Calculated properties

Zr8Bi (I4/mmm), (001) surface, 4.2 Å film by DFT (PBEsol) => work function 3.7 eV
MgLaGa2Al (No. 119), point defect V_Ga^{×}, 25-atom supercell, elemental reference states by PET-MAD-S 1.6 (machine-learned potential) => defect formation enthalpy ΔHf 1.3 eV
Nb2W2CN3 (P3m1) by M11-L => D(E) averaged from about 0.4 eV below to about 0.4 eV above EF 0.277 states/eV per atom
ScTl2BiSe4 (No. 10), point defect V_Tl^{×} (site 2 of 2), calculated in a cell of 32 atoms by HSE06 hybrid DFT => calculated largest eigenvalue gap in the neighborhood of the Fermi level 1.234 eV, calculated HOMO-LUMO gap 0.000 eV
Ag3Al (No. 123), point defect V_Al^{×}, calculated in a cell of 32 atoms by r2SCAN meta-GGA => D(E) averaged from about 0.4 eV below to about 0.4 eV above EF 0.273 states/eV per atom
Ta2RuPt (No. 139), point defect Fe_Ru, substituted fraction x = 1/8 by DFT (PBEsol) => substitution energy 0.6 eV
Nb3Si2 (P4/mbm), (100) surface, 10.1 Å film by r2SCAN meta-GGA => work function 4.3 eV
Mg3Se2Te (No. 9), point defect Sb_Te, substituted fraction x = 1/8 by WC => cell spin magnetic moment 1 μB, highest spin moment of any atom 0.237 μB
GaTe (gallium(II) telluride) (No. 166), nanosheet, 2-layer-thick film by HSE06+D3 => mean NN distance 2.554 Å, thickness excluding van der Waals radii 13.53 Å, average interlayer distance d 8.590 Å
AgCu5 (110) (No. 123), 3.7 Å thin film by DFT (PBEsol) => surface formation energy 1.6 J m-2
YScInAl (No. 99) by DFT (PBEsol) => D(E) averaged from about 0.4 eV below to about 0.4 eV above EF 0.603 states/eV per atom
Nb2WReSe8 (Pmm2) by rVV10 => D(E) averaged from about 0.4 eV below to about 0.4 eV above EF 0.526 states/eV per atom, spin polarisation in the vicinity of the Fermi level 1.56 %, highest spin moment of any atom 0.135 μB
CrF5 (chromium pentafluoride) (No. 15), point defect V_F^{×} (site 3 of 3), in the chromium-rich limit, using a cell of 36 atoms by r²SCAN+rVV10 => defect formation enthalpy ΔHf -1.9 eV
Y2ScAlO6 (010) (No. 14), 11.1 Å thin film by HSE06 hybrid DFT => electron affinity (EA) 2.1 eV
Tl2ReCl6 (111) (No. 225), 11.2 Å thin film by DFT (PBEsol) (remark: not the ground state) => ionization potential 5.5 eV
Cs2KIrF6 (110) (No. 225), 9.6 Å thin film by HISS => calculated electronic band gap 4.4 eV
TiNb2Ru4Al (No. 166), point defect Ti_Nb^{×}, calculated in a cell of 32 atoms by HSE06 hybrid DFT => D(E) averaged from about 0.4 eV below to about 0.4 eV above EF 0.259 states/eV per atom
TiV2C2, thin (11-20)-oriented layer, film thickness ~7 Å, plane indexed on the ordered lattice, Cr replacing the outermost Ti atoms by DFT (PBEsol) => D(E) averaged from about 0.2 eV below to about 0.2 eV above EF 0.726 states/eV per atom, spin polarisation in the vicinity of the Fermi level 14.52 %, highest spin moment of any atom 0.787 μB
TiTa3Nb2C3 (P3m1), neutral Nb-on-Ta antisite (site 3 of 3), 36-atom cell by r2SCAN meta-GGA => D(E) averaged from about 0.4 eV below to about 0.4 eV above EF 0.458 states/eV per atom
Ga3B2P5 (No. 160), point defect V_B^{×} (site 2 of 2), 30-atom supercell, elemental reference states by rMS-RPBEl (remark: doubtful: it includes the strain energy of another functional's geometry) => defect formation enthalpy ΔHf 2.0 eV
Li3CuCl4 (R3m), O substituting for Cl (site 4 of 4), 1 in 16 by r2SCAN meta-GGA => length of lattice vector a 3.788 Å, unit-cell parameter c 37.40 Å, average bond length at the dopant site (4 nearest neighbors) 1.849 Å, volume change per atom -3.286 %
Ca2RuZn6 (0001) (No. 164), 17.4 Å thin film by HISS => work function 3.6 eV
AuSnSb (No. 156), point defect V_Au^{×}, calculated in a cell of 27 atoms by r2SCAN meta-GGA (remark: doubtful: the cell, or its vacuum, may be too small for this result) => average outward breathing displacement of the defect's nearest neighbours 0.138 Å, maximum displacement of a host atom from its unrelaxed position 0.512 Å
Cu3AlTe4 (No. 215), point defect Ga_Al, substituted fraction x = 1/4 by r²SCAN+rVV10 => substitution energy 0.6 eV